formula  space group  functional  modulus of rigidity [GPa]  Young's modulus E [GPa]
Mg2Cu3Zn  R-3m  r2SCAN+rVV10  46  120